First-principles data

low-density amorphous InGaZnO4 (5.24 g/cm³), In atom (with a share of the trapped electrons; neighbours O at 2.16, 2.25, 2.30 and 2.39 Å; nearest metal In at 3.04 Å; 5.12 Å from the defect) at an O vacancy holding one H (charge -1; as H on metal; the missing O was bonded to 1 In, 1 Ga and 1 Zn; nearest metals Ga at 1.8 Å, Zn at 2.1 Å, In at 2.3 Å, Zn at 2.9 Å and Zn at 3.2 Å); r2SCAN meta-GGA (remark: such values missed their lab check, which had only other elements; a learned potential made the glass; it may ionize in a larger cell; metals trap two of the electrons, and in HSE06 such forms are almost never as stable as charge +1); quadrupole coupling C_Q of ¹¹⁵In -190 MHz; field-gradient asymmetry η 0.42